{"formula": "koechlinite (Bi2MoO6)", "xc": "hybrid DFT (HSE06)", "HSE06 minimum same-k energy spacing from the lowest conduction band to the next near the conduction band minimum (up to 5 eV) [eV]": 0.03}
{"formula": "SrSi4O9", "sg": "Ima2", "xc": "hybrid DFT (HSE06)", "HSE06 minimum same-k energy spacing from the lowest conduction band to the next near the conduction band minimum (up to 5 eV) [eV]": 0.93}
{"formula": "Mg5Zn2O7", "sg": "R-3m", "xc": "hybrid DFT (HSE06)", "HSE06 minimum same-k energy spacing from the lowest conduction band to the next near the conduction band minimum (up to 5 eV) [eV]": 1.61}
{"formula": "SbO(AsO4)", "sg": "P212121", "case": "carriers: electrons", "xc": "hybrid DFT (HSE06)", "HSE06 minimum same-k energy spacing from the lowest conduction band to the next near the conduction band minimum (up to 5 eV) [eV]": 1.81}
{"formula": "Y2Si3O9", "sg": "P63/mcm", "xc": "hybrid DFT (HSE06)", "HSE06 minimum same-k energy spacing from the lowest conduction band to the next near the conduction band minimum (up to 5 eV) [eV]": 0.44}